clean ruthenium (0001) surface, tetrakis(ethylmethylamido)hafnium adsorbed on a full inhibitor layer of pyridine (bound by pyridine → pyridine*; 2.5 per nm²), in-plane cell area 1.57 nm², pressure of the gas 10 Pa | transition-state theory on r2SCAN+rVV10 (remark: not checked against measurements; with estimated vibrations) | log10 of the equilibrium fractional coverage by the intact molecule, ignoring reactions (250 °C) -7.2
clean TiN(100) surface, bis(acetylacetonato)dicarbonylruthenium adsorbed on a full inhibitor layer of bis(dimethylamino)dimethylsilane (bound by SiMe2(NMe2)2 → SiC4H12N* + C2H6N*; 1.1 per nm²), 1.78 nm² supercell | optB88-vdW//r2SCAN+rVV10 (remark: not checked against measurements) | molecular adsorption energy (negative if bound) -1.21 eV
a-HfO2 slab with 6.7 surface OH per nm², (cyclopentadienyl)trimethoxohafnium adsorbed on a full inhibitor layer of butanethiol (bound by BuSH + OH* → C4H9S* + H2O; 3.3 per nm²), less one molecule per cell,, 1.19 nm² supercell | optB88-vdW//r2SCAN+rVV10 (remark: not checked against measurements; one patch of a glass that a learned potential made) | molecular adsorption energy (negative if bound) -1.63 eV
bare W(110), HfCl4 adsorbed on a full inhibitor layer of phenol (bound by phenol → C6H5O* + ½ H2; 2.7 per nm²), less one molecule per cell,, 1.48 nm² cell | transition-state theory on rev-vdW-DF2//r2SCAN+rVV10 (remark: not checked against measurements; with estimated vibrations) | Arrhenius activation energy of molecular desorption (250 °C) 2.24 eV | log10 of the rate constant of molecular desorption in s⁻¹ (150 °C) -8.4 | log10 of the rate constant of molecular desorption in s⁻¹ (250 °C) -3.3 | log10 of the rate constant of molecular desorption in s⁻¹ (350 °C) 0.2
α-cristobalite SiO2(101) with 4.9 Cl per nm², bis(cyclopentadienyl)ruthenium adsorbed, 1.63 nm² cell | HSE06-D3(BJ)//r2SCAN+rVV10 (remark: not checked against measurements) | molecular adsorption energy (negative if bound) -0.55 eV
Cu(100) with 0.5 ML Cl in fourfold hollows, c(2×2), reaction MoO2Cl2 → MoOCl2* + O*, 1.01 nm² supercell | RPBE//r2SCAN+rVV10 (remark: not checked against measurements) | reaction energy (from the separated reactants to the adsorbed products) 2.87 eV